With B2GP-PLYP-D3(BJ)//ωB97X-D3(BJ), we obtain for gaseous TaOBr⁻ (doublet, anion of: bromooxotantalum) an electronic energy of the quartet relative to the doublet of 0.37 eV.
With ωB97M-V//ωB97X-D3(BJ), we obtain for gaseous AlHI (name: hydridoiodoaluminium) (remark: not checked against measurements) a vertical ionization energy of 7.86 eV, a vertical electron affinity of 1.37 eV, an adiabatic electron affinity of 1.95 eV and an anion vertical detachment energy of 2.28 eV.
With optB88-vdW//r2SCAN+rVV10, we obtain for RuO4 adsorbed on a full inhibitor layer of benzenethiol (bound by PhSH → C6H5S* + ½ H2; 5.4 per nm²), less one molecule per cell, on Cu(111) (clean surface) (cell footprint 1.48 nm²) (remark: not checked against measurements; it binds more strongly between the inhibitors; the adsorbed precursor is ionized, so this holds only at about one per cell) a molecular adsorption energy (negative if bound) of -0.84 eV.
Calculations on the band of the Si-H stretch of SiH bonded to Ge and two Si (one mode per cell) at the reacting site after the step Cl* + H* → HCl(g) (with one atom from each of two neighbouring top atoms that aren't dimerised (SiH-Cl and GeH-H); each site atom also has an outer H) on otherwise H-covered Si(001)-2×1 (2.4 nm² cell) with rev-vdW-DF2 (remark: the product may have lower forms) yield a mean length of the stretching bonds of 1.505 Å.
Calculations on a C atom (in C11H13Hf; bonded to 3 H and Hf) of the adsorbed product of the step O-H* + HfCp2Me2 → O-Hf(C5H5)2Me* + CH4 on hydroxylated m-HfO2(-111) with terminal and bridging OH coverages of 2.3 and 2.3 nm⁻² (coverage = 0.76/nm2) with HSE06 ΔSCF on r2SCAN+rVV10 geometries (remark: its lab check passed, but had no case like this; the product may have lower forms) yield a core-level C 1s binding energy (from the vacuum level of the adsorbate-free surface, calibrated to one measured line) of 288.18 eV.
Calculations on the Si–H bond-breaking reaction of the model silicon cluster Si(SiH3)2F-H with water in the aqueous phase (+3 explicit H2O, pure H2O, associative) with ωB97M-V/SMD//B3LYP-D4 (remark: this method missed its lab check; in ωB97M-V/SMD it lies below a neighboring minimum, so is no barrier from that side) yield a Gibbs energy of the first transition state relative to the separated reactants (Si-O forms and 2 H transfers, 25 °C) of 63.8 kJ/mol.
With HSE06 on r2SCAN geometries, we obtain for a Zn atom (bonded to 4 O; 2.73 Å from the defect) at interstitial H (charge +1; as a hydroxyl; nearest metals Ga at 2.4 Å, In at 2.6 Å, In at 2.6 Å, Zn at 2.7 Å and Zn at 2.9 Å) in amorphous mixed oxide of indium, gallium and zinc in the atomic proportions 1:3:6 (remark: such values missed their lab check; a learned potential made the glass) a quadrupole coupling C_Q of ⁶⁷Zn of -19.9 MHz.
Calculations on missing O atom with N added, near the boundary of amorphous SiO2 on amorphous InGaZnO4 (model 2) (a-SiO2 side of interface 1, d = 5.7 Å) with TASK (remark: one site in one model; the same calculation in HSE06 missed its lab check) yield a transition level above valence band of amorphous InGaZnO4 (0/-1) of 1.66 eV.
Calculations on the gas-phase dissociation AuMe(NH3) → AuMe + NH3 with ωB97M-V//ωB97X-D3(BJ) (remark: not checked against measurements) yield a bond dissociation energy at 0 K of 1.27 eV.
Calculations on an isolated [2-1-10] nanowire with a diameter of 1.14 nm, made of hexagonal TaN (space group P-6m2) (wire stoichiometry Ta14N14, 28 atoms in the 1D unit cell) with PBEsol on rescaled r2SCAN geometries yield a density of states at the Fermi level of 0.297 states/(eV atom).
Calculations on the reaction RuCp2* + H* → Ru(Cp)* + CpH* on Al-terminated RuAl(100) with r2SCAN+rVV10//rev-vdW-DF2 (remark: the same calculation in rev-vdW-DF2 missed its lab check; the path may rise further; only an estimate, as no saddle converged) yield an activation barrier from the separately adsorbed reactants of 1.78 eV.
With transition-state theory with Eckart tunneling on PW6B95-D3(BJ)//ωB97X-D3(BJ), we obtain for the exchange reaction MoF6(g) + AlH3(g) → MoHF5(g) + AlH2F(g) (remark: not checked against measurements; overstated, as the saddle lies below the reactants) a log10 of the rate constant in cm³ molecule⁻¹ s⁻¹ (100 °C, high-pressure limit) of -11.5, a log10 of the rate constant in cm³ molecule⁻¹ s⁻¹ (200 °C, high-pressure limit) of -11.7, a log10 of the rate constant in cm³ molecule⁻¹ s⁻¹ (300 °C, high-pressure limit) of -11.8 and a log10 of the rate constant in cm³ molecule⁻¹ s⁻¹ (400 °C, high-pressure limit) of -11.8.
Calculations on hexagonal Os2B3 (space group P63/mmc) (r2SCAN lattice parameters and atomic positions) with DFT-PBEsol yield a ballistic conductance per area (across the (0001) plane) of 0.268 ×10¹⁵ S/m², a ballistic conductance per area (across the (10-10) plane) of 0.519 ×10¹⁵ S/m², a ballistic conductance per area (across the (11-20) plane) of 0.552 ×10¹⁵ S/m² and a ballistic conductance per area (across the (10-11) plane) of 0.517 ×10¹⁵ S/m².
Calculations on a vacancy of Ge next to a vacancy of Si in zinc-blende SiGe (space group F-43m) (an ordered alloy, charge -3, spin 1/2, about C1 symmetry, nucleus: Ge with 3 Si at 2.42 to 2.44 Å, with the most spin) with DFT-HSE06 (remark: sensitive to the k-mesh; the isotropic part lacks core polarization) yield a principal ⁷³Ge hyperfine value (smallest in size) of -204 MHz, a principal ⁷³Ge hyperfine value (middle in size) of -205 MHz and a principal ⁷³Ge hyperfine value (largest in size) of -242 MHz.
Calculations on a single Cl2 molecule on a suspended graphene membrane with a nanopore left by one missing six-membered ring and 6 oxygen atoms replacing the rim carbons (transition-state structure for through-plane transport) with r2SCAN+rVV10 yield a widening of the opening (mean in-plane move of the nearest atoms away from the guest) of 0.02 Å, a largest displacement of an atom of the sheet of 0.05 Å, a deformation energy of the sheet of 0.03 eV and a net spin moment of 0.00 μB.
Calculations on an O atom (bonded to 2 In and 1 Ga; 3.59 Å from the defect) at interstitial H (charge +1; as a hydroxyl; nearest metals Ga at 2.4 Å, Zn at 2.6 Å, In at 2.7 Å, Ga at 2.8 Å and In at 2.9 Å) in amorphous mixed oxide of indium, gallium and zinc in the atomic proportions 2:2:1 with LAK on r2SCAN geometries (remark: such values missed their lab check; a learned potential made the glass) yield a quadrupole coupling C_Q of ¹⁷O of 4.61 MHz.
With DFT-r2SCAN, we obtain for a defect pair of an interstitial hydrogen atom and silicon on a lattice site in alpha-Ge (using measured cell parameters, net charge -1) (remark: such values missed their lab check; one k-point can split like atoms by about 0.3 eV) an initial-state Ge 2p binding-energy shift from the perfect crystal (mean over 3 atoms 2.4 Å from the defect's centre) of -0.47 eV, an initial-state Ge 2p binding-energy shift from the perfect crystal (mean over 3 atoms 3.0 Å from the defect's centre) of -0.26 eV, an initial-state Ge 2p binding-energy shift from the perfect crystal (one atom 3.4 Å from the defect's centre) of -0.56 eV, an initial-state Ge 2p binding-energy shift from the perfect crystal (mean over 3 atoms 3.6 Å from the defect's centre) of -0.18 eV, an initial-state Ge 2p binding-energy shift from the perfect crystal (mean over 4 atoms 4.2 Å from the defect's centre) of -0.20 eV and an initial-state Ge 2p binding-energy shift from the perfect crystal (mean over 3 atoms 5.0 Å from the defect's centre) of -0.27 eV.
Calculations on CH2CCHC adsorbed on the Ni (111) facet with rev-vdW-DF2 yield a net Bader charge on the adsorbate of -0.73 e, a work function change on adsorption (one adsorbate per 0.85 nm²) of -0.52 eV and a highest harmonic wavenumber of the adsorbate of 3030 cm-1.
With LAK on r2SCAN geometries, we obtain for SnO2 (P42/mnm) with Hf on 4.17% of the Sn sites (1.1×10²¹ cm⁻³) (periodic array of neutral dopants, at the undoped r2SCAN lattice, no spin-orbit coupling) (remark: not checked against measurements) a dopant scattering potential for electrons (rms matrix element times cell volume, between states 0.65 Å⁻¹ apart and 1.50 eV from the band edge) of 62 eV Å³.
With DFT-r2SCAN, we obtain for a random bcc W0.833Ti0.167 alloy a lattice constant a of 3.165 Å, a mean Ti-Ti bond length of 2.769 Å, a mean Ti-W bond length of 2.749 Å and a mean W-W bond length of 2.736 Å.
Calculations on a gallium vacancy in ZB GaAs (spin state with total moment 3 μB for defect charge 0 and 2 μB for defect charge -1) with DFT-HSE06 (remark: the spin is unsure) yield a transition level above valence band (0/-1) of 0.20 eV and a transition level below conduction band (0/-1) of 1.15 eV.
With HSE06 (partly with r2SCAN force constants) + T-matrix and Boltzmann transport, we obtain for nitrogen on the oxygen site in monoclinic Ga2O3 (threefold (two tetrahedral Ga neighbors) O site, neutral, 1 unpaired electron, 1e20 defects/cm³, 300 K, relaxation-time approximation) (remark: the same calculation in r2SCAN missed its lab check; leaves out scattering by the defect's spin or reorientation) a phonon frequency (below which 50% of the heat is carried) of 2.3 THz and a phonon mean free path (below which 50% of the heat is carried) of 76 nm.
Calculations on AuCu3-type YSn3 (space group Pm-3m) with DFT-HSE06 (remark: not checked against measurements) yield a ballistic conductance per area (across the (001) plane) of 0.840 ×10¹⁵ S/m², a ballistic conductance per area (across the (110) plane) of 0.810 ×10¹⁵ S/m², a ballistic conductance per area (across the (111) plane) of 0.804 ×10¹⁵ S/m² and a ballistic conductance per area (mean over all planes) of 0.822 ×10¹⁵ S/m².
Calculations on the reaction H* + H* → H2(g) (recombinative desorption) at the two atoms of one dimer (Ge-H and Ge-H) on fully strained Si0.75Ge0.25(001)-(2×1) on the Si lattice, H-covered, in-plane strain −1.0% (cell cross-section 2.36 nm² parallel to the surface) with HSE06-D3(BJ)//r2SCAN+rVV10 (remark: not checked against measurements; one random arrangement of the alloy) yield a reaction energy (to the separated products) of 1.49 eV, a reaction energy (to the adsorbed products, before desorption) of 1.40 eV and a desorption energy of the gaseous product of 0.09 eV.
Calculations on the splitting of a free SeO2Br molecule into neutral SeOBr and O fragments with ωB97M-V//ωB97X-D3(BJ) (remark: not checked against measurements) yield a bond dissociation energy at 0 K of 2.35 eV.
Calculations on an H atom (of a hydroxyl; nearest O at 0.977 and 2.04 Å; its O has In at 2.14 Å (which has 6 O), In at 2.31 Å (6 O), In at 2.46 Å (6 O)) at interstitial H (charge +1; as a hydroxyl; nearest metals In at 2.6 Å, In at 2.7 Å, In at 2.8 Å, Ga at 2.8 Å and In at 2.9 Å) in amorphous mixed oxide of indium, gallium and zinc in the atomic proportions 3:1:2 with LAK on r2SCAN geometries (remark: such values missed their lab check, which had only other elements; a learned potential made the glass) yield a quadrupole coupling C_Q of ²H of 0.260 MHz and a field-gradient asymmetry η of 0.02.
With r2SCAN+rVV10, we obtain for perovskite NdScO3 (stress-free, space group Pnma) (remark: not checked against measurements) a mean bond length of Nd of 2.459 Å, a shortest bond of Nd of 2.334 Å, an effective coordination number of Nd of 6.5, a largest displacement of Nd from its ideal site of 0.33 Å, a mean bond length of Sc of 2.097 Å and a shortest bond of Sc of 2.087 Å.
With DFT-r2SCAN, we obtain for hydrogen on the nitrogen site in wurtzite AlN (space group P63mc) (charge state -2, H relaxed off-center, resembling an interstitial–vacancy pair) (remark: its structure depends on the supercell's size) an on-site force constant of H (softest direction) of 3.4 eV/Å², an on-site force constant of H (intermediate direction) of 5.9 eV/Å² and an on-site force constant of H (stiffest direction) of 7.9 eV/Å².
Calculations on the reaction AcOH → C2H3O2* + H* (by C-H scission; AcOH = acetic acid) on Mo(110) (clean surface) (at a gas pressure of 10 Pa, in a 1.12 nm² simulation cell) with transition-state theory on rev-vdW-DF2//r2SCAN+rVV10 (remark: this method missed its lab check on sticking probabilities; assumes that the H is carried off; the adsorbed molecule has a nearly broken bond; with estimated vibrations) yield a log10 of the net rate per site in s⁻¹, ignoring competing reactions (150 °C) of 4.5, a log10 of the net rate per site in s⁻¹, ignoring competing reactions (250 °C) of 4.5, a log10 of the net rate per site in s⁻¹, ignoring competing reactions (350 °C) of 4.4 and a log10 of the net rate per site in s⁻¹, ignoring competing reactions (450 °C) of 4.4.
Calculations on bilayer PtSe2 (antiparallel, AbC AcB stacking) (vertical pressure Pz = 4 GPa, site labels in bottom-up order, uppercase anions) with rev-vdW-DF2 (remark: not checked against measurements) yield an electrostatic potential step (vacuum above minus below) of 121.2 mV, an interlayer shear mode of rigid layers of 26.3 cm-1, an interlayer breathing mode of rigid layers of 45.7 cm-1 and a mean electrostatic potential at the upper layer's atoms minus the lower's of 103.9 mV.
With RPBE//rev-vdW-DF2, we obtain for the reaction Ir(cod)(Cp)* → Ir(Cp)* + cod* on Ir(211) (cod: 1,5-cyclooctadiene) (remark: a lower path, on which other bonds change too, may exist; only an estimate, as no saddle converged) an activation barrier from the adsorbed reactant of 3.38 eV and an energy of the transition state relative to the gas-phase reactant of 3.45 eV.
With RPBE//r2SCAN+rVV10, we obtain for the removal of one surface atom as ZnCl2(g) on rearranged configuration of the OH-covered amorphous InGaZnO4 surface after exchange of 3.4 OH groups per nm² for Cl (simulation cell with a 1.16 nm² cross-section parallel to the surface) (remark: not checked against measurements; a rebuilt layer, which a real surface needn't reach; an upper bound; one patch of a glass that a learned potential made) a removal energy (at the easiest site found, with any ligands taken from the surface) of 2.44 eV.